ωB97M-V//ωB97X-D3(BJ) gives the gas-phase ligand exchange GeCl4 + SiH3N(CH3)2 → GeCl3N(CH3)2 + SiH3Cl (remark: not checked against measurements; part of the path wasn't followed, so the barrier may be higher) a H(TS) − H(separated reactants) at 298 K on the singlet (S = 0) surface of 51.4 kJ/mol. ωB97M-V//PBE0-D3(BJ) predicts that the gas-phase reaction BH2(OH) → BH + H2O (remark: not checked against measurements; the saddle lies below the separated products) has an enthalpy of activation, ΔH‡, at T = 298 K for one step of 468.4 kJ/mol, a ΔG‡ (298 K, 1 bar), one step of 465 kJ/mol, a ΔG‡ (500 K, 1 bar), one step of 462 kJ/mol and a ΔG‡ (700 K, 1 bar), one step of 459 kJ/mol. r2SCAN-D4//PBE0-D3(BJ) gives the gas-phase reaction La(iPr-fmd)3 + NH3 → La(NH2)(iPr-fmd)2 + HiPr-fmd (iPr-fmd: N,N'-diisopropylformamidinato) (remark: not checked against measurements; the saddle lies below the separated products; the barrier from the reactants' complex may be much higher) a one-step activation enthalpy at 298 K relative to the separated reactants of -11.3 kJ/mol. r2SCAN-D4//PBE0-D3(BJ) gives the gas-phase reaction SeH2 + NH3 → SeH(NH2) + H2 (remark: not checked against measurements; the barrier from the reactants' complex may be much higher) a one-step activation enthalpy at 298 K relative to the separated reactants of 282.1 kJ/mol. PBE0-D3(BJ) predicts that the gas-phase reaction ZnCp2 + H2O → ZnCp(OH) + CpH (remark: not checked against measurements; the saddle lies below the separated products; the barrier from the reactants' complex may be much higher) has a one-step activation enthalpy at 298 K relative to the separated reactants of 10.6 kJ/mol and an activation entropy ΔS‡ at 298 K and 1 bar, elementary step, referenced to the isolated reactants of -166 J/(mol K). PBE0-D3(BJ) gives the gas-phase reaction GeMe3(OEt) → GeHMe3 + MeCHO (remark: not checked against measurements) an enthalpy of activation, ΔH‡, at T = 298 K for one step of 245.0 kJ/mol and a STS − S_reactants at 298 K and 1 bar, single step of -8 J/(mol K). RPBE//PBE0-D3(BJ) gives the gas-phase reaction SiH3N(CH3)2 → SiHN(CH3)2 + H2 (remark: the same calculation in ωB97M-V missed its lab check on main-group barriers) a ΔH‡ at 298 K for one step of 224.2 kJ/mol. CCSD(T)//ωB97X-D3(BJ) predicts that the gas-phase insertion SiF4 + SiCl2 → SiCl2FSiF3 (remark: the same calculation in ωB97M-V missed its lab check on activation energies) has a H(TS) − H(separated reactants) at 298 K on the singlet (S = 0) surface of 87.3 kJ/mol. ωB97M-V//PBE0-D3(BJ) predicts that the gas-phase reaction Mo(NEtMe)5 → Mo(NHMe)(NEtMe)4 + C2H4 (remark: not checked against measurements) has an enthalpy of activation, ΔH‡, at T = 298 K for one step of 270.1 kJ/mol, a ΔG‡ (298 K, 1 bar), one step of 276 kJ/mol, a ΔG‡ (500 K, 1 bar), one step of 278 kJ/mol and a ΔG‡ (700 K, 1 bar), one step of 281 kJ/mol. r2SCAN-D4//PBE0-D3(BJ) gives the gas-phase reaction Co(iPr-amd)2 + HF → CoF(iPr-amd) + HiPr-amd (iPr-amd: N,N'-diisopropylacetamidinato) (remark: not checked against measurements; the saddle lies below the separated products; the reactants first form a complex; the barrier from the reactants' complex may be much higher) a one-step activation enthalpy at 298 K relative to the separated reactants of -50.6 kJ/mol. r2SCAN+rVV10//PBE0-D3(BJ) gives the gas-phase reaction Al(CH3CH(CH2)CH3)2I → Al(CH3CH(CH2)CH3)(CH3)I + CH3CHCH2 (remark: the same calculation in ωB97M-V missed its lab check on main-group barriers) a ΔH‡ at 298 K for one step of 125.8 kJ/mol. ωB97M-V//ωB97X-D3(BJ) gives the addition reaction VOCl3 + H2 → VH(OH)Cl3 in the gas phase (remark: not checked against measurements) a H(TS) − H(separated reactants) at 298 K on the singlet (S = 0) surface of 196.1 kJ/mol.